Computed values

F5KPd in C2/c | r2SCAN shifted to the HSE06 gap | long-wavelength limit of the optical refractive index n∞: 1.63 | electronic contribution to the dielectric constant: 2.65 | index of refraction at 589 nm: 1.68 | optical anisotropy Δn in the long-wavelength limit: 0.041 | optical birefringence at 589 nm: 0.080 | Abbe number Vd: 15
BiCd(BF4)F6 in P21/c | r2SCAN shifted to the HSE06 gap | long-wavelength limit of the optical refractive index n∞: 1.52 | electronic contribution to the dielectric constant: 2.31 | index of refraction at 589 nm: 1.54 | optical anisotropy Δn in the long-wavelength limit: 0.017 | optical birefringence at 589 nm: 0.018 | Abbe number Vd: 42
B2Li3O6Sc in P21/c | r2SCAN shifted to the HSE06 gap | long-wavelength limit of the optical refractive index n∞: 1.67 | electronic contribution to the dielectric constant: 2.80 | index of refraction at 589 nm: 1.69 | optical anisotropy Δn in the long-wavelength limit: 0.033 | optical birefringence at 589 nm: 0.034 | Abbe number Vd: 58
As4Ru in P-1 | r2SCAN shifted to the HSE06 gap | long-wavelength limit of the optical refractive index n∞: 4.10 | electronic contribution to the dielectric constant: 16.8 | index of refraction at 589 nm: 5.06 | optical anisotropy Δn in the long-wavelength limit: 0.240 | optical birefringence at 589 nm: 0.766 | photon energy hν at the 1 per micron onset of direct absorption: 1.49 eV
N8Na4NpU3 in R-3m | r2SCAN shifted to the HSE06 gap | long-wavelength limit of the optical refractive index n∞: 2.51 | electronic contribution to the dielectric constant: 6.29 | index of refraction at 589 nm: 2.89 | optical anisotropy Δn in the long-wavelength limit: 0.525 | optical birefringence at 589 nm: 0.829 | photon energy hν at the 1 per micron onset of direct absorption: 2.12 eV
ILiO6Sr2 in C2/m | r2SCAN shifted to the HSE06 gap | long-wavelength limit of the optical refractive index n∞: 1.83 | electronic contribution to the dielectric constant: 3.36 | index of refraction at 589 nm: 1.86 | optical anisotropy Δn in the long-wavelength limit: 0.007 | optical birefringence at 589 nm: 0.007 | Abbe number Vd: 51
NaPSr in P-62m | r2SCAN+rVV10 shifted to the HSE06 gap | long-wavelength limit of the optical refractive index n∞: 2.61 | electronic contribution to the dielectric constant: 6.79 | index of refraction at 589 nm: 3.07 | optical anisotropy Δn in the long-wavelength limit: 0.023 | optical birefringence at 589 nm: 0.198 | photon energy hν at the 1 per micron onset of direct absorption: 2.08 eV
Li4O6OsSc in C2 | r2SCAN shifted to the HSE06 gap | long-wavelength limit of the optical refractive index n∞: 2.07 | electronic contribution to the dielectric constant: 4.28 | index of refraction at 589 nm: 2.15 | optical anisotropy Δn in the long-wavelength limit: 0.079 | optical birefringence at 589 nm: 0.090 | Abbe number Vd: 14
Ca3Be2(HPO4)2(PO4)2·4H2O in P21/c | r2SCAN shifted to the HSE06 gap | long-wavelength limit of the optical refractive index n∞: 1.57 | electronic contribution to the dielectric constant: 2.47 | index of refraction at 589 nm: 1.58 | optical anisotropy Δn in the long-wavelength limit: 0.026 | optical birefringence at 589 nm: 0.026 | Abbe number Vd: 85 [lab value: refractive index 1.56 (fransoletite, at 589 nm, least principal value)]
Ce2ZrSe5 in Pnma | r2SCAN shifted to the HSE06 gap | long-wavelength limit of the optical refractive index n∞: 2.98 | electronic contribution to the dielectric constant: 8.91 | index of refraction at 589 nm: 3.35 | optical anisotropy Δn in the long-wavelength limit: 0.119 | optical birefringence at 589 nm: 0.133 | photon energy hν at the 1 per micron onset of direct absorption: 1.47 eV
BaF8O2V2 in P-1 | r2SCAN+rVV10 shifted to the HSE06 gap | long-wavelength limit of the optical refractive index n∞: 1.74 | electronic contribution to the dielectric constant: 3.04 | index of refraction at 589 nm: 1.77 | optical anisotropy Δn in the long-wavelength limit: 0.186 | optical birefringence at 589 nm: 0.198 | Abbe number Vd: 36
C16H14Cl2N2 in P-1 | r2SCAN+rVV10 shifted to the HSE06 gap | long-wavelength limit of the optical refractive index n∞: 1.79 | electronic contribution to the dielectric constant: 3.21 | index of refraction at 589 nm: 1.83 | optical anisotropy Δn in the long-wavelength limit: 0.080 | optical birefringence at 589 nm: 0.088 | Abbe number Vd: 25
CaMg30MnO32 in P4/mmm | r2SCAN+U shifted to the HSE06 gap | long-wavelength limit of the optical refractive index n∞: 1.71 | electronic contribution to the dielectric constant: 2.92 | index of refraction at 589 nm: 1.73 | optical anisotropy Δn in the long-wavelength limit: 0.002 | optical birefringence at 589 nm: 0.002 | Abbe number Vd: 62
H12Ir2Sr3 in P-3m1 | r2SCAN shifted to the HSE06 gap | long-wavelength limit of the optical refractive index n∞: 1.99 | electronic contribution to the dielectric constant: 3.95 | index of refraction at 589 nm: 2.04 | optical anisotropy Δn in the long-wavelength limit: 0.004 | optical birefringence at 589 nm: 0.006 | Abbe number Vd: 29
BaCa2MgTe4 in Cmcm | r2SCAN+rVV10 shifted to the HSE06 gap | long-wavelength limit of the optical refractive index n∞: 2.42 | electronic contribution to the dielectric constant: 5.87 | index of refraction at 589 nm: 2.61 | optical anisotropy Δn in the long-wavelength limit: 0.023 | optical birefringence at 589 nm: 0.011 | photon energy hν at the 1 per micron onset of direct absorption: 2.84 eV
Lu5O12Y3 in I212121 | r2SCAN shifted to the HSE06 gap | long-wavelength limit of the optical refractive index n∞: 1.91 | electronic contribution to the dielectric constant: 3.66 | index of refraction at 589 nm: 1.94 | optical anisotropy Δn in the long-wavelength limit: 0.002 | optical birefringence at 589 nm: 0.002 | Abbe number Vd: 47
NpS6Sc3 in P21/m | r2SCAN shifted to the HSE06 gap | long-wavelength limit of the optical refractive index n∞: 2.90 | electronic contribution to the dielectric constant: 8.40 | index of refraction at 589 nm: 2.99 | optical anisotropy Δn in the long-wavelength limit: 0.347 | optical birefringence at 589 nm: 0.315 | photon energy hν at the 1 per micron onset of direct absorption: 1.04 eV
CsTlSnSe3 in C2/m | r2SCAN+rVV10 shifted to the HSE06 gap | long-wavelength limit of the optical refractive index n∞: 2.45 | electronic contribution to the dielectric constant: 6.03 | index of refraction at 589 nm: 2.75 | optical anisotropy Δn in the long-wavelength limit: 0.231 | optical birefringence at 589 nm: 0.339 | photon energy hν at the 1 per micron onset of direct absorption: 2.48 eV
F6NaNpTl in P-31c | r2SCAN shifted to the HSE06 gap | long-wavelength limit of the optical refractive index n∞: 1.50 | electronic contribution to the dielectric constant: 2.26 | index of refraction at 589 nm: 1.52 | optical anisotropy Δn in the long-wavelength limit: 0.014 | optical birefringence at 589 nm: 0.014 | Abbe number Vd: 57
Cl6FLi4V in R3m | r2SCAN+U shifted to the HSE06 gap | long-wavelength limit of the optical refractive index n∞: 1.64 | electronic contribution to the dielectric constant: 2.70 | index of refraction at 589 nm: 1.67 | Abbe number Vd: 26 | photon energy hν at the 1 per micron onset of direct absorption: 3.14 eV | theoretical energy difference ΔE (absorption onset minus band gap): 0.20 eV
Br4MnNa in C2/c | r2SCAN+U+rVV10 shifted to the HSE06 gap | long-wavelength limit of the optical refractive index n∞: 2.17 | electronic contribution to the dielectric constant: 4.73 | index of refraction at 589 nm: 2.31 | optical anisotropy Δn in the long-wavelength limit: 0.215 | optical birefringence at 589 nm: 0.876 | photon energy hν at the 1 per micron onset of direct absorption: 1.63 eV
CrGeNaSe3 in P21/m | r2SCAN+rVV10 shifted to the HSE06 gap | long-wavelength limit of the optical refractive index n∞: 3.03 | electronic contribution to the dielectric constant: 9.17 | index of refraction at 589 nm: 3.60 | optical anisotropy Δn in the long-wavelength limit: 0.580 | optical birefringence at 589 nm: 0.907 | photon energy hν at the 1 per micron onset of direct absorption: 1.41 eV
Bi6MgO15P2 in C2 | r2SCAN shifted to the HSE06 gap + SOC | long-wavelength limit of the optical refractive index n∞: 2.13 | electronic contribution to the dielectric constant: 4.53 | index of refraction at 589 nm: 2.20 | optical anisotropy Δn in the long-wavelength limit: 0.052 | optical birefringence at 589 nm: 0.059 | Abbe number Vd: 22
Ge2La6S14Ti in P3 | r2SCAN shifted to the HSE06 gap | long-wavelength limit of the optical refractive index n∞: 2.58 | electronic contribution to the dielectric constant: 6.66 | index of refraction at 589 nm: 2.68 | optical anisotropy Δn in the long-wavelength limit: 0.029 | optical birefringence at 589 nm: 0.110 | photon energy hν at the 1 per micron onset of direct absorption: 1.55 eV